Simulation summary

orthorhombic UAc2KO6 [Pnnm] | r2SCAN+U | onset of opposite-spin states below the top of the valence band: 1.30 eV | onset of opposite-spin states above the bottom of the conduction band: 0.03 eV
triclinic Ir2CuBa4O9 [P1] | r2SCAN+U | onset of opposite-spin states below the top of the valence band: 0.01 eV | onset of opposite-spin states above the bottom of the conduction band: 0.01 eV
monoclinic CrBr2·2H2O [C2/m] | r2SCAN+U+rVV10 | onset of opposite-spin states below the top of the valence band: 2.43 eV | onset of opposite-spin states above the bottom of the conduction band: 1.62 eV
monoclinic UB4O8 [C2/c] | r2SCAN+U | onset of opposite-spin states below the top of the valence band: 1.60 eV | onset of opposite-spin states above the bottom of the conduction band: 1.16 eV
monoclinic V2UK3Se6 [C2/m] | r2SCAN+rVV10 | onset of opposite-spin states below the top of the valence band: 1.09 eV | onset of opposite-spin states above the bottom of the conduction band: 0.75 eV
Sr4NiRe2O12 [R-3m] | r2SCAN+U | onset of opposite-spin states below the top of the valence band: 0.08 eV | onset of opposite-spin states above the bottom of the conduction band: 0.03 eV
Na2CaNpF8 [I-4m2] | r2SCAN+U | onset of opposite-spin states below the top of the valence band: 1.95 eV | onset of opposite-spin states above the bottom of the conduction band: 0.99 eV
Ba2Cu2US5 [C2/m] | DFT-r2SCAN | onset of opposite-spin states below the top of the valence band: 0.53 eV | onset of opposite-spin states above the bottom of the conduction band: 0.33 eV
triclinic V3NiO8 [P1] | r2SCAN+U | onset of opposite-spin states below the top of the valence band: 0.72 eV | onset of opposite-spin states above the bottom of the conduction band: 0.27 eV
Fr2RbYbF6 [Fm-3m] | DFT-r2SCAN | onset of opposite-spin states below the top of the valence band: 0.97 eV | onset of opposite-spin states above the bottom of the conduction band: 3.39 eV
triclinic C32H26Mn2N4O10 [P-1] | r2SCAN+rVV10 | onset of opposite-spin states below the top of the valence band: 1.88 eV | onset of opposite-spin states above the bottom of the conduction band: 0.10 eV
cubic WMgEuSrO6 [F-43m] | DFT-r2SCAN | onset of opposite-spin states below the top of the valence band: 3.04 eV | onset of opposite-spin states above the bottom of the conduction band: 0.01 eV